Computed values

Y$_{2}$C (No. 63); WC; density of states within about 0.2 eV of the Fermi level: 0.929 states/eV per atom
YLaNi$_{4}$Ga$_{2}$ (No. 187); r2SCAN+rVV10; density of states within about 0.2 eV of the Fermi level: 0.590 states/eV per atom
RbCsPb2As2 (C2/m); r2SCAN+D3(BJ); density of states within about 0.2 eV of the Fermi level: 0.042 states/eV per atom
HfSeTe (P3m1), at 3 GPa; sX-LDA; density of states within about 0.2 eV of the Fermi level: 0.214 states/eV per atom
FeRu3 (C2/m); HSE (remark: not the ground state); density of states within about 0.2 eV of the Fermi level: 0.636 states/eV per atom; spin polarisation near the Fermi level: 20.16 %; largest spin moment on one atom: 3.467 μB
TaRuNiZn (No. 216); PBEsol+SOC; density of states within about 0.2 eV of the Fermi level: 0.733 states/eV per atom
BaPdP$_{2}$ (No. 63); optPBE-vdW; density of states within about 0.2 eV of the Fermi level: 0.373 states/eV per atom
Zr$_{3}$NbSi$_{2}$C$_{2}$ (No. 156); WC; density of states within about 0.2 eV of the Fermi level: 0.493 states/eV per atom
BaSrFe2C6 (Fm-3m); HSE; density of states within about 0.2 eV of the Fermi level: 0.391 states/eV per atom; spin polarisation near the Fermi level: 40.48 %; largest spin moment on one atom: 2.644 μB
Ca$_{2}$HfZrSb$_{4}$ (No. 10); HSE; density of states within about 0.2 eV of the Fermi level: 0.149 states/eV per atom
CuIn$_{2}$ (No. 123); AM05; density of states within about 0.2 eV of the Fermi level: 0.344 states/eV per atom; mean Fermi velocity: 11.59 10⁵ m/s
Ni$_{2}$Sn$_{3}$ (No. 164), in the unit cell of Ni$_{2}$In$_{3}$; r²SCAN; density of states within about 0.2 eV of the Fermi level: 0.473 states/eV per atom; Drude plasma energy (mean over directions): 5.566 eV; Drude plasma energy (in the basal plane): 5.325 eV; Drude plasma energy (along c): 6.018 eV; resistivity times mean free path, ρλ (mean over directions): 11.12 10⁻¹⁶ Ω m²; resistivity times mean free path, ρλ (in the basal plane): 12.21 10⁻¹⁶ Ω m²
HfNb$_{3}$C$_{4}$ (No. 221); SCAN+rVV10; density of states within about 0.2 eV of the Fermi level: 0.300 states/eV per atom
Mg$_{2}$Ge (No. 189); GGA-PBEsol; density of states within about 0.2 eV of the Fermi level: 0.235 states/eV per atom
PtZn$_{3}$ (No. 25); r2SCAN+SOC; density of states within about 0.2 eV of the Fermi level: 0.296 states/eV per atom; mean Fermi velocity: 9.069 10⁵ m/s
BaIrF6 (R-3m), +1.5% biaxial strain in the (11-20) plane, other dimensions held; DFT-LDA; density of states within about 0.2 eV of the Fermi level: 0.969 states/eV per atom; spin polarisation near the Fermi level: -92.44 %; largest spin moment on one atom: 0.678 μB